Calculated properties

Compound, Space group, System, Functional, Atomic volume [Å3/atom]
NaBaTiBiO6, F-43m, at 12 GPa, MACE-MPA-0 (machine-learned potential), 13
rhombohedral HgBa₂B₂O₆, R3̄m, -, DFT (PBE), 15